Within r²SCAN+rVV10, a Hf atom (bonded to 3 N and 5 C, and to O of the surface) of intact adsorbed HfCp(NMe2)3 on a-InGaZnO4 functionalized with OH at 6.9 groups/nm² (coverage 0.86 per nm²) (remark: one small patch, and a learned potential made the glass; the surface is metastable, as it has a lower form) is found to have a minimum Hf–N bond length of 2.06 Å, a max. Hf-N bond distance of 2.31 Å, a minimum Hf–C bond length of 2.53 Å, a max. Hf-C bond distance of 2.54 Å, a length of the Hf-O bond to the substrate of 2.13 Å and a Δz above the uppermost heavy atom of the adsorbate-free surface of 1.3 Å. A Hf atom (bonded to 4 N, and to O of the surface) of intact adsorbed Hf(NMe2)4 on (2×2)-O/Ru(0001) (0.25 ML, hcp hollow) (coverage 0.99 per nm²) was studied in r²SCAN+rVV10, where its minimum Hf–N bond length equals 2.04 Å, its max. Hf-N bond distance equals 2.37 Å, its length of the Hf-O bond to the substrate equals 2.18 Å and its Δz above the uppermost heavy atom of the adsorbate-free surface equals 1.6 Å. Within r²SCAN+rVV10, a Hf atom (in C6H18HfN3; bonded to 3 N, and to 2 O of the surface) of the adsorbed product of the step O-H* + Hf(NMe2)4 → O-Hf(NMe2)3* + HNMe2 on hydroxylated wurtzite ZnO(0001), with 5.6 bridging OH per nm² (coverage 0.92 per nm²) (remark: the slab has an unscreened polarization field; the product may have lower forms) is found to have a minimum Hf–N bond length of 2.04 Å, a max. Hf-N bond distance of 2.31 Å, a shortest Hf–O_surf bond distance of 1.88 Å, a length of the longest bond from hafnium to surface oxygen of 2.06 Å and a Δz above the uppermost heavy atom of the adsorbate-free surface of 1.4 Å. A Hf atom (in C9H24HfN3; bonded to 3 N, H and 2 C, and to N of the surface) of the adsorbed product of the step Hf(NEtMe)4 → Hf(NEtMe)3* + NEtMe* on β-Si3N4 (0001) surface without adsorbates (coverage 0.67 per nm²) was studied in r²SCAN+rVV10 (remark: the surface is metastable, as it has a lower form; the product may have lower forms), where its minimum Hf–N bond length equals 2.02 Å, its max. Hf-N bond distance equals 2.28 Å, its Hf–H bond length equals 2.24 Å, its minimum Hf–C bond length equals 2.39 Å, its max. Hf-C bond distance equals 2.57 Å and its length of the Hf-N bond to the substrate equals 1.98 Å. A Hf atom (in C6H16HfN2; bonded to 2 N, and to 3 O of the surface) of the adsorbed product of the step O-H* + O-Hf(NEtMe)3* → (O)2Hf(NEtMe)2* + HNEtMe (earlier: Hf(NEtMe)4 binds at O-H and loses NEtMe as HNEtMe) on surface-hydroxylated m-HfO2(-111) (2.3 OH_t and 2.3 OH_br per nm²) (coverage 0.76 per nm²) was studied in r²SCAN+rVV10 (remark: the product may have lower forms), where its minimum Hf–N bond length equals 2.02 Å, its max. Hf-N bond distance equals 2.23 Å, its shortest Hf–O_surf bond distance equals 1.90 Å, its length of the longest bond from hafnium to surface oxygen equals 2.30 Å and its Δz above the uppermost heavy atom of the adsorbate-free surface equals 0.5 Å. Within r²SCAN+rVV10, a Hf atom (in C7H13HfN2; bonded to 2 N and 5 C, and to O of the surface) of the adsorbed product of the step O-Hf(C5H5)(NMe2)2* + NH3 → O-Hf(C5H5)(NH2)(NMe2)* + HNMe2 (earlier: HfCp(NMe2)3 binds at O-H and loses NMe2 as HNMe2) on α-cristobalite SiO2 (101) with silanol number αOH = 4.9 nm⁻² (single silanols) (coverage 0.61 per nm²) (remark: the product may have lower forms) is found to have a minimum Hf–N bond length of 2.03 Å, a max. Hf-N bond distance of 2.06 Å, a minimum Hf–C bond length of 2.47 Å, a max. Hf-C bond distance of 2.55 Å, a length of the Hf-O bond to the substrate of 1.95 Å and a Δz above the uppermost heavy atom of the adsorbate-free surface of 1.5 Å.